crystal & symmetry & theory & magnetic moment [μB/atom] \\
\hline
CoNiCu$_{8}$ & P2/m & DFT (PBEsol) & 0.18 \\